Simulation summary

## dehydrated amorphous SiO2 with strained, exposed Si sites and 1.4 free OH/nm², surface O atom (bonded to 3 Si; 3.6 Å below the adsorbate-free surface's top heavy atom) beside intact adsorbed BF3, adsorbate coverage of 0.69 per nm²
r²SCAN ΔSCF on r²SCAN+rVV10 geometries results
remark: its lab check passed, but had no case like this; one small patch, and a learned potential made the glass; the surface is metastable, as it has a lower form; at best metastable, as a reacted form is lower
BE(O 1s) relative to E_vac of the surface prior to adsorption (single-line experimental calibration): 539.36 eV
ΔBE(O 1s) vs. the substrate peak: 1.20 eV
initial-state term of ΔE_B(O 1s) relative to the substrate line: 1.71 eV
final-state relaxation term in BE(O 1s) − BE(substrate O 1s): -0.51 eV

## non-crystalline InGaZnO4 carrying 6.9 OH per nm² of surface, O atom (in HOZn; bonded to H and Zn, and to Zn of the surface) of the adsorbed product of the step O-ZnEt* + H2O → O-Zn(OH)* + C2H6 (earlier: ZnEt2 binds at O-H and loses Et as C2H6), adsorbate coverage of 0.86 per nm²
PBEsol ΔSCF on r²SCAN+rVV10 geometries results
remark: its lab check passed, but had no case like this; one small patch, and a learned potential made the glass; the surface is metastable, as it has a lower form; the product may have lower forms
BE(O 1s) relative to E_vac of the surface prior to adsorption (single-line experimental calibration): 536.73 eV
ΔBE(O 1s) vs. the substrate peak: 2.09 eV

## bare α-Al2O3 (0001) substrate, surface O atom (bonded to H and 3 Al; 0.1 Å below the adsorbate-free surface's top heavy atom) beside reacted H2Se (split into HSe (on Al) and H (on O)), adsorbate coverage of 0.73 per nm²
PBEsol ΔSCF on r²SCAN+rVV10 geometries results
remark: its lab check passed, but had no case like this; other products may be lower
BE(O 1s) relative to E_vac of the surface prior to adsorption (single-line experimental calibration): 537.77 eV
ΔBE(O 1s) vs. the substrate peak: 2.31 eV

## clean monoclinic HfO2(001) surface, surface O atom (bonded to H and 2 Hf; donating an H bond to F; 0.1 Å above the adsorbate-free surface's top heavy atom) beside reacted HF (split into F (on Hf) and H (on O)), adsorbate coverage of 0.95 per nm²
HSE06 ΔSCF on r²SCAN+rVV10 geometries results
remark: its lab check passed, but had no case like this; the surface is metastable, as it has a lower form; other products may be lower
BE(O 1s) relative to E_vac of the surface prior to adsorption (single-line experimental calibration): 537.49 eV
ΔBE(O 1s) vs. the substrate peak: 1.45 eV

## monoclinic ZrO2(-111) hydroxylated to 4.5 bridged OH groups/nm², surface O atom (bonded to H and Zr; accepting an H bond from O; 0.4 Å above the adsorbate-free surface's top heavy atom) beside intact adsorbed acetic acid, adsorbate coverage of 0.75 per nm²
PBEsol ΔSCF on r²SCAN+rVV10 geometries results
remark: its lab check passed, but had no case like this; at best metastable, as a reacted form is lower; a bond of the surface opens
BE(O 1s) relative to E_vac of the surface prior to adsorption (single-line experimental calibration): 536.45 eV
ΔBE(O 1s) vs. the substrate peak: 1.63 eV